Calculations on cubic platinum dialuminide (No. 225) (CaF2 prototype, biaxial strain ε_xx = ε_yy > 0 with σ_zz = 0, z normal to (100)) with r2SCAN (remark: past the first instability in r2SCAN) yield an Al–Al distance for the most elongated neighbor pair under 24% biaxial strain of 3.657 angstrom, an Al–Al distance for the most elongated neighbor pair under 26% biaxial strain of 3.716 angstrom, an Al–Al distance for the most elongated neighbor pair under 28% biaxial strain of 3.775 angstrom and an Al–Al distance for the most elongated neighbor pair under 30% biaxial strain of 3.834 angstrom.